PBEsol ΔSCF on r²SCAN+rVV10 geometries predicts that a surface Ir atom (bonded to 9 Ir, and to C of the adsorbate; 1.2 Å below the adsorbate-free surface's top heavy atom) beside intact adsorbed (1,5-cyclooctadiene)(ethylcyclopentadienyl)iridium on Ir(111) with a quarter monolayer of O adsorbed at fcc hollows in a (2×2) pattern (areal coverage of 0.98 per square nanometer) (remark: its lab check passed, but had no case like this) has a BE(Ir 4f7/2) relative to the Fermi edge with single-line experimental calibration of 60.53 eV and a XPS chemical shift of Ir 4f7/2 from the substrate component of -0.28 eV.